Within r2SCAN meta-GGA, orthorhombic IrPd5Al6 [Immm] is found to have a unscreened plasma energy of free electrons of 5.90 eV, a least unscreened plasma energy over polarisations of 5.49 eV, a lowest plasmon of 19.15 eV, a plasmonic quality −ε1/ε2 at 633 nm of 1.9, a sunlight absorbed by an opaque piece of 29 % and a daylight through a 10 nm film of 62 %.

Within r2SCAN meta-GGA, orthorhombic SrNi6In6 [Immm] is found to have an energy of formation of -0.18 eV per atom.

orthorhombic CoNi2Pt3 [Cmmm] was studied in r2SCAN meta-GGA, where its energy of formation equals -0.13 eV per atom.

Within r²SCAN shifted to the HSE06 gap, orthorhombic Eu(OH)At [Pnma] is found to have a calculated onset above band gap of 0.72 eV, an onset of direct absorption at 10 per μm of 3.33 eV, a direct absorption at 589 nm of 0.017 per μm and an efficiency of an ideal solar cell 0.5 μm thick by direct absorption of 10.4 %.

BaZn2V2O8 [R-3] was studied in r2SCAN meta-GGA, where its bulk modulus equals 77 GPa.

Ga2TeSe2 [Cc] was studied in r²SCAN+rVV10, where its distance to the next valence band equals 0.26 eV.

Ba4AgSn [C2/c] was studied in r2SCAN meta-GGA, where its states at Fermi level with spin-orbit coupling equals 0.76 per eV per atom.

orthorhombic Ac2PaN4 [Pbam] was studied in r2SCAN meta-GGA, where its energy of formation equals -1.46 eV per atom.

orthorhombic Mg3GaAl [Immm] was studied in r2SCAN meta-GGA, where its unscreened plasma energy of free electrons equals 5.30 eV, its least unscreened plasma energy over polarisations equals 4.31 eV, its lowest plasmon equals 12.83 eV, its plasmonic quality −ε1/ε2 at 633 nm equals 0.74, its sunlight absorbed by an opaque piece equals 23 % and its daylight through a 10 nm film equals 12 %.

Within r²SCAN + spin-orbit coupling, orthorhombic BeGeAsP [I212121] is found to have a valence split off energy of 0.20 eV, a valence spin splitting of 0.00 meV, a valence spin splitting coefficient α of 0.06 eV Å and a conduction spin splitting of 12 meV.

Fe4CoGe2 [R-3m] was studied in r2SCAN meta-GGA, where its field gradient Vzz (Co) equals -2.12 ×10²¹ V/m², its field gradient's asymmetry (Co) equals 0.00, its quadrupole coupling size (Co) equals 21.5 MHz, its highest NQR line (Co) equals 4.61 MHz, its field gradient Vzz (Ge) equals 4.56 ×10²¹ V/m² and its field gradient's asymmetry (Ge) equals 0.00.

Within r²SCAN+U, monoclinic CaMnF5 [C2/c] is found to have a hole mass (along c) of 1.9 m_e and a hole mass (along b) of 4.7 m_e.

Within r2SCAN meta-GGA, Sr2AuGa [P21/m] is found to have an electrons per atom (filled shells, Au 5d) of 9.8, a band centre from the Fermi level (filled shells, Au 5d) of -4.77 eV, an electrons per atom (filled shells, Ga 4s) of 1.6, a band centre from the Fermi level (filled shells, Ga 4s) of -5.93 eV, an electrons per atom (filled shells, Ga 4p) of 3.2 and a band centre from the Fermi level (filled shells, Ga 4p) of -1.43 eV.

tetragonal ScPt2Au [I4/mmm] was studied in r2SCAN meta-GGA, where its mean interband ε2 from 800 to 2500 nm equals 14.

orthorhombic Y3ZnS2 [Immm] was studied in r2SCAN meta-GGA, where its absorption of a small sphere in water (400 to 700 nm) equals 25 μm²/μm³ and its absorption of a small sphere in water (700 to 1350 nm) equals 7.9 μm²/μm³.

Within HSE06 hybrid DFT, rhombohedral Tl2CdSnBr6 [R3] is found to have a calculated band gap of 2.42 eV.